Computed values

Formula  Symmetry  System  Theory  Remark  Result
tungsten substituting for gallium together with added hydrogen near the amorphous SiO2/amorphous InGaZnO4 interface  -  z = 0.3 Å into amorphous InGaZnO4, with z = 0 at interface 1  HSE06  one site in one model; the glass itself may hold the carrier; the passivant doesn't stay bonded at the defect; an unsure charge correction; its depth differs with its charge; not checked against measurements  +4/+3 CTL referenced to the VBM of amorphous InGaZnO4 1.76 eV
hydroxylated wz-ZnO(0001) (5.6 μ-OH nm⁻²)  -  surface Zn atom (bonded to 3 O, and to C of the adsorbate; 1.0 Å below the adsorbate-free surface's top heavy atom) beside reacted ZnEt2 (split into C2H5Zn (on O) and C2H5 (on Zn)), surface coverage 0.92 nm⁻²  r2SCAN ΔSCF on r2SCAN+rVV10 geometries  its lab check passed, but had no case like this; the slab has an unscreened polarization field; the slab's own field lowers the top's lines by roughly 0.2 eV against the substrate's; its calibration, in a metal, may not carry over; other products may be lower  Zn 2p3/2 binding energy (referenced to the vacuum level of the adsorbate-free surface, calibrated to one measured line) 1024.02 eV
interstitial oxygen just below the Ni/Si-terminated (010) surface of NiSi  -  axes b < a < c, weakest-bound atom of a 5.2 O atoms/nm² adlayer (3 per cell), rest left on the surface, most stable site within 2.15 Å below the surface  rev-vdW-DF2  a whole plane shifted sideways, so it may depend on the slab's size; metastable, as a structure with a displaced host atom lies lower  O height above the topmost atoms of the clean surface -0.80 angstrom; shortest d(O–Si) 1.73 angstrom; shortest d(O–Ni) 1.98 angstrom; distance d_O–O to the nearest neighbouring O of the overlayer 2.57 angstrom; Bader charge on O -1.48 e
Ir(hfac)(CO)2* → Ir(CF3C(O)CC(CF3)O)(CO)2* + H* on Ir(111) at 5.0 O per nm² precoverage  -  1.61 nm² cell, hfac: hexafluoroacetylacetonate  harmonic transition-state theory on r2SCAN+rVV10//rev-vdW-DF2  the same calculation in rev-vdW-DF2 missed its lab check on clean surfaces' barriers; the barrier may be far too high, as the path may not begin at the reactant's lowest pose; may be too fast, as any rise to the separated fragments isn't counted  decadic logarithm of the forward rate coefficient in s⁻¹ at 200 °C 2.8; decadic logarithm of the forward rate coefficient in s⁻¹ at 300 °C 4.5; decadic logarithm of the forward rate coefficient in s⁻¹ at 400 °C 5.8; log10(s_r) at 300 °C, with s_r the reactive sticking coefficient without blocking by the layer 0.0
bilayer of a-Al2O3 on top of a-InGaZn4O7  -  added N atom (bonded to 4 Al at 1.78 to 2.14 Å; 5.3 Å into the amorphous Al2O3 from the interface) at an O vacancy with added N (charge -1; 5.3 Å into the amorphous Al2O3 from the interface) in a stack  PBEsol ΔSCF on HSE06 geometries  atoms' shifts narrowly missed their lab check; one small model of the interface  core-level N 1s binding energy (on a scale that puts the mean O 1s line of the amorphous Al2O3 at 531 eV, calibrated to one measured line of each element) 395.68 eV
(10-10) surface of GaN, capped with one F per top-layer Ga and one H per top-layer N, after removal of 6.1 N per nm² with 3 F put in place of each  -  in-plane supercell area: 0.99 nm2  r2SCAN+rVV10  -  mean net atomic charge (Bader) before modification, surface Ga that gains 2 added F neighbors 1.69 e; mean net atomic charge (Bader) after modification, surface Ga with 2 added F neighbours 1.84 e; mean interatomic distance, prior to modification, along the Ga–N back bonds that stay intact, for surface Ga binding 2 added F 1.944 angstrom; average length of the unbroken Ga–N back bonds after surface modification, for surface Ga atoms with 2 added F attached 1.936 angstrom
freestanding (001)-oriented tetragonal HfO2 (P42/nmc) thin film with a thickness of 6 cation layers  -  indexing cell 3.6 Å × 3.6 Å × 5.2 Å, O-to-NH substitution density of 2 per 25 Å² per side  r2SCAN+rVV10  not checked against measurements; the bare film is only metastable; it may have no barrier to the lower form; sensitive to the arrangement of H; only metastable  Δ(E_vac − E_VBM) relative to the bare film (bulk VBM, mean of the two faces) -1.86 eV
rupture of the Si–N linkage of SiF3–N(SiH3)2 (a molecular model of silicon nitride) on reaction with the F⁻ ion in water  -  extra explicit waters: 4, etchant: 1 M, mechanism: associative  LC-ωPBE-D3(BJ)/SMD//B3LYP-D4  this method missed its lab check; ωB97M-V's Si-N barriers are far below those from measured etch rates  effective activation Gibbs energy at 25 °C (maximum rise above the lowest preceding minimum, reactants included) 45.8 kJ mol⁻¹; lg(k/s⁻¹) per bond from Eyring theory at 25 °C and c(etchant) = 1 mol/L 4.8
reaction TiCpCl3* → TiCpCl2* + Cl* on Al-terminated γ-TiAl(110) precovered with 3.7 CH3CH(CH2)CH3 per nm²  -  periodic surface cell of 1.37 square nanometres  optB88-vdW//rev-vdW-DF2  the same calculation in rev-vdW-DF2 missed its lab check on clean surfaces' barriers; the surface itself rearranges; the barrier may be too high, as the path starts above the reactants' lowest state; the layer rearranges into a higher form than its reference, and a lower one may exist; may include a further rebuilding of the surface  activation energy from the adsorbed reactant 0.76 eV
AsCl(NiPr2)⁺ + Cl + 2e⁻ channel in electron ionization of gaseous AsCl2(NiPr2)  -  -  PBE0-D3(BJ)//ωB97X-D3(BJ)  not checked against measurements  thermodynamic threshold energy at 0 K 9.89 eV
α-cristobalite SiO2(101) at a hydroxyl coverage of 4.9 nm⁻² (one OH per silanol Si)  -  reaction O-H* + Si2Cl6 + NMe3 → O-Si(SiCl3)Cl2* + NMe3·HCl (first ligand exchange; SiCl3 = trichlorosilyl), computational cell spanning 1.63 nm^2  rev-vdW-DF2//r2SCAN+rVV10  not checked against measurements; other bonds change too  reaction energy with reactants and products at infinite separation -1.16 eV; reaction energy from isolated reactants to adsorbed products (before desorption) -2.53 eV; desorption energy E_des of the gaseous product 1.37 eV
near-interface Ge dangling bond with three O back-bonds at GeO2/Ge(111)  -  z = 5.9 Å into amorphous GeO2, with z = 0 at interface 2  HSE06  one site in one model; its depth differs with its charge; this method missed its lab check  Fermi energy relative to the Ge VBM at which charge states +1 and 0 are equally stable 0.42 eV; E_CBM(Ge) − ε(+1/0) 0.24 eV; +1/0 CTL referenced to the VBM of amorphous GeO2 3.77 eV; energy from the +1/0 transition level up to the amorphous GeO2 CBM 1.41 eV
CoSi2  No. 225  interstitial H diffusion, tunneling neglected  r2SCAN + harmonic transition-state theory  not checked against measurements  log10 of the diffusion coefficient in m²/s at 100 °C -9.0; log10 of the diffusion coefficient in m²/s at 400 °C -8.1; log10 of the diffusion coefficient in m²/s at 800 °C -7.7; diffusion activation energy Q (from the slope of the Arrhenius plot at 400 °C) 0.14 eV; log₁₀[D₀/(m² s⁻¹)] at 400 °C -7.0
ZnInGaO4  No. 160  substitutional Fe impurity at the In site, ordered structure, charge state +1, 4 unpaired electrons  r²SCAN  -  minimum principal value of the onsite force-constant tensor Φ_ii of the iron atom 9.9 eV/Å²; on-site IFC of Fe (intermediate axis) 18.6 eV/Å²; on-site spring constant k_max of iron in the direction of greatest stiffness 21.0 eV/Å²
near-interface O vacancy with added NH, for a-Al2O3 on a-InGaZnO4  -  z = 0.7 Å into amorphous InGaZnO4, with z = 0 at interface 2  HSE06  one site in one model; a lower structure may be missing; the passivant doesn't stay bonded at the defect; includes a wider rearrangement of the stack; an unsure charge correction; not checked against measurements  E_bind(NH) (relative to the isolated radical, Fermi energy at the VBM of amorphous InGaZnO4, positive if exothermic) 6.46 eV
diamond cubic Si  Fd-3m  Au on Si's site next to interstitial Mn, charge 0, spin 2, about Cs symmetry, nucleus: Mn with 9 Si at 2.50 to 2.77 Å and 1 Au at 2.54 Å, part of the defect and with the most spin  r2SCAN on HSE06 geometries  transition-metal guests' couplings missed their lab check; sensitive to the k-mesh; rough, as it's sensitive to the k-mesh; the orbital term is left out, and may be large  isotropic part of the manganese-55 hyperfine interaction 11.0 MHz; ⁵⁵Mn anisotropic hyperfine coupling b (A∥ = a + 2b) 3.70 MHz
PdSi  No. 62  freestanding 1.68-nm-thick (100)-oriented thin film, 24-atomic-layer slab, both surfaces Si-terminated, unrelaxed spacing of 0.97 Å to the subsurface Pd layer, T = 300 K, transport along [010]  r²SCAN  not checked against measurements  ballistic conductance per unit width at E − E_F = -0.2 eV 9.53 G₀/nm; ballistic conductance per unit width at E − E_F = -0.1 eV 8.73 G₀/nm; ballistic conductance per unit width at E − E_F = +0.1 eV 8.43 G₀/nm; ballistic conductance per unit width at E − E_F = +0.2 eV 8.41 G₀/nm
reaction RuO(chd)* → Ru(chd)* + O* on Ru(10-15) precovered with 11.8 O per nm²  -  1.35 nm² cell, chd: 1,3-cyclohexadiene  optB88-vdW//rev-vdW-DF2  the same calculation in rev-vdW-DF2 missed its lab check on clean surfaces' barriers; the layer rearranges into a higher form than its reference, and a lower one may exist; the search may have missed a lower arrangement of the layer; it binds differently on the clean surface  coverage-induced shift of the transition-state energy from its clean-surface value, both relative to the gas phase 2.55 eV
oxygen interstitial (O_i) in a-In-Ga-Zn-O with In:Ga:Zn = 5:1:6  -  site that relaxes to a peroxide ion in charge state 0, with one O bonded to two Zn at 1.97 and 1.99 Å and the second O to two In at 2.15 and 2.24 Å  HISS  a learned potential made the glass; not checked against measurements, and a related check on crystals missed; a single hole may be bound too weakly; one site in one model; a lower form of another sort isn't counted  (0/−) thermodynamic transition level below the conduction band edge 0.16 eV
Si–O bond cleavage by H2O in the tin silicate cluster Si(OH)3-OSn(OH)3 in aqueous solution  -  neat H₂O, associative path, 3 added explicit H₂O  r2SCAN-D4/SMD//B3LYP-D4  this method missed its lab check; the metal has fewer neighbors than in many solids, so may react far more easily than its film; the metal may hold too few waters; forms with a further bridge, which can be much lower, were left out  effective activation Gibbs energy at 25 °C (maximum rise above the lowest preceding minimum, reactants included) 61.6 kJ mol⁻¹; log10 of the Eyring rate constant per bond (s⁻¹) in pure water at 25 °C 2.0
reaction Si3H8* → SiH3SiHSiH3* + H* on Si-terminated MnP-type RhSi(011) (axes b < a < c) precovered with 4.4 PF3 per nm²  -  periodic surface cell of 1.58 square nanometres  optB88-vdW//rev-vdW-DF2  the same calculation in rev-vdW-DF2 missed its lab check on clean surfaces' barriers; it may split as it lands  activation energy from the adsorbed reactant 0.62 eV
H-adatom-decorated Ni_W in isolated 1L 2H-WS2  -  -  r2SCAN+rVV10  a lower bound, as the guest's own compounds aren't counted; not checked against measurements  formation energy when neutral (W-rich, with Ni from fcc Ni and H from H2 gas) 4.01 eV; formation energy when neutral (S-rich, with Ni from fcc Ni and H from H2 gas) 1.46 eV
bare gold (111) facet  -  etch step CH3Cl(g) → CH3 (on 1 Au) + Cl (on 3 Au) (CH3Cl breaking its C-Cl bond), in-plane supercell area: 1.16 nm2  r2SCAN+rVV10  -  Bader charge on the reacting C atom in the transition state -0.06 e; Bader charge on the reacting Cl atom in the transition state -0.39 e
Ru2Al3  No. 139  Cr diffusing by the vacancy mechanism, Ru-site substitutional–vacancy pair, vacancy also on the Ru site  r²SCAN  -  net Bader charge of the Cr atom in the transition state 0.04 e; magnetic moment of Cr at the transition state 3.06 Bohr magnetons; relaxation volume at the saddle point 6.6 Å3; shortest Cr–Al separation in the transition-state geometry 2.63 angstrom; shortest Cr–Ru separation in the transition-state geometry 2.92 angstrom
c-In2O3  -  substitutional Ir impurity at the In site, In site in a shell of 6 O, mean radius 2.18 Å, charge states +3 and +2 with net moments of 3 μB and 2 μB respectively  r²SCAN  one charge would lose its carrier to a band; the host also self-traps holes; such energies were too low in their lab check  vertical optical ionization energy, hole to the valence band, initial charge state +3 0.51 eV
gaseous SiHEt3  -  name: triethylsilane  G0W0@ωB97X-D3(BJ)//ωB97X-D3(BJ)  -  electron binding energy of occupied level 7, numbered downward from the highest with degenerate levels taken together 13.8 eV; electron binding energy of occupied level 8, numbered downward from the highest with degenerate levels taken together 14.5 eV; electron binding energy of occupied level 9, numbered downward from the highest with degenerate levels taken together 15.0 eV; electron binding energy of occupied level 10, numbered downward from the highest with degenerate levels taken together 15.6 eV; electron binding energy of occupied level 11, numbered downward from the highest with degenerate levels taken together 16.4 eV
aniline adsorbed on bare tetragonal W2N(001), of the β-Mo2N type  -  non-dissociative adsorption, θ = 0.68 nm⁻²  rev-vdW-DF2  the surface is metastable, as it has a lower form  shortest C_ads–W_surf bond distance 2.25 angstrom
aqueous cleavage of the Si-Si bond of SiH(OH)-SiH2 in the ring SiH(OH)(SiH2)5 (a cluster model of amorphous silicon) by F⁻  -  extra explicit waters: 3, etchant: 1 M, mechanism: associative  PBE0-D3(BJ)/SMD//B3LYP-D4  this method missed its lab check  relative Gibbs energy of the pre-reactive complex (25 °C, separated reactants as zero) 15.0 kJ mol⁻¹; Gibbs free energy of the first transition state (Si-F bond formation) relative to the separated reactants at 25 °C 49.5 kJ mol⁻¹; relative free energy ΔG of the adduct IM1 at 25 °C (separated reactants taken as zero) 41.3 kJ mol⁻¹; relative free energy of the bond-cleaved second intermediate bearing a new group on its center (25 °C, sum of isolated reactants set to zero) 43.6 kJ mol⁻¹; Gibbs free energy of TS3 (H transfer) relative to the separated reactants at 25 °C 43.5 kJ mol⁻¹; relative free energy of the product complex (PC) at 25 °C, with the sum of the isolated reactants set to zero -34.7 kJ mol⁻¹
clean strained Ge(001)-(2×1), ε_∥ = −3.0%  -  neutral Ga atom on Ge's site, 1.20 nm² simulation cell  RPBE//r2SCAN+rVV10  r2SCAN+rVV10 missed its lab check  E(layer 6) − E(layer 9) -0.02 eV
alpha-Al2O3  -  complex formed by a substitutional C impurity at the Al site and a vacant Al site, most stable geometry for each charge state  HSEsol  the supercell may bias an open shell's anisotropy; not checked against measurements  lowest eigenvalue of the elastic dipole tensor in charge state -1, with the Fermi level at the VBM (positive for lattice expansion) 2.8 eV; median eigenvalue of P_ij for q = -1 and E_F = E_v (positive = lattice expansion) 7.8 eV; largest principal value of the elastic dipole tensor in charge state -1 with the Fermi level at the VBM (positive for lattice expansion) 12.9 eV
AlH2Cl at Al-terminated ZrAl3(110) (D0₂₃ phase)  -  -  detailed balance with unit sticking on r2SCAN+rVV10//rev-vdW-DF2  the same calculation in rev-vdW-DF2 missed its lab check on binding energies  lg(k_des/s⁻¹) at T = 200 °C -7.8; lg(k_des/s⁻¹) at T = 300 °C -3.5; lg(k_des/s⁻¹) at T = 400 °C -0.6
cyclohexa-1,3-diene on the Rh(100) surface  -  1.16 nm² cell, chd: 1,3-cyclohexadiene  rev-vdW-DF2  not checked against measurements  average E_ads at 0.9 adsorbates/nm², negative for exothermic adsorption -2.68 eV; average E_ads at 1.7 adsorbates/nm², negative for exothermic adsorption -2.56 eV; average E_ads at 3.4 adsorbates/nm², negative for exothermic adsorption -2.00 eV